Calculated properties

1. TaNbO4Br2 (Pm, monoclinic): HSE06+D3 E_form -2.3 eV atom⁻¹
2. NaZn(OH)3 (P42bc, tetragonal): r2SCAN meta-GGA calculated electronic band gap 3.9 eV
3. SbPTe3 (R3m): r2SCAN+rVV10 density 6.07 g/cm³, energy above the convex hull of competing phases 118 meV/atom, cohesive energy 2.72 eV atom⁻¹
4. LuCoC2 (P4/nmm, tetragonal): r2SCAN meta-GGA net spin moment 0.0 μB per atom
5. Cs4CdC16 (P-3m1, trigonal), wavelength: 633, thickness: 10: DFT (PBEsol) minimum plasma frequency over polarization directions 0.65 eV, ratio of the second-largest to the largest principal plasma energy 1, photon-energy span of the optically clear window above the lowest-lying plasmon mode 0.15 eV, optical reflectivity at a wavelength of 633 nm 35 %, localised surface plasmon Q factor (−ε1/ε2) for 633 nm light 0.29, perceptual lightness L* 39
6. ScCoB4 (Pbam): a learned potential, Reuss's bound at 300 K, on a structure that the potential relaxed and DFT didn't Reuss-averaged bulk modulus BR at 300 K (ML potential) 218.4 GPa
7. AgBiS2 (C2/m, monoclinic): r2SCAN meta-GGA (remark: without LO-TO splitting) highest Γ-point phonon frequency 268 cm^-1
8. Ca4GeS5 (P21/m, monoclinic): r2SCAN+rVV10 E_form -2.0 eV atom⁻¹
9. Nb2CH (P3m1): r2SCAN meta-GGA average volume per atom 11 Å^3/atom
10. GaONCl4 (P1, triclinic): r2SCAN+D4 density 2.28 g/cm³, energy above the convex hull of competing phases 20 meV/atom
11. YIr3Ga2 (P6/mmm, hexagonal): r2SCAN meta-GGA calculated electronic band gap 0.0 eV
12. BaAuH3 (Pm-3m, cubic): r2SCAN meta-GGA energy above the convex hull of competing phases 61 meV/atom, total density of states (TDOS) at EF 0.15 per eV per atom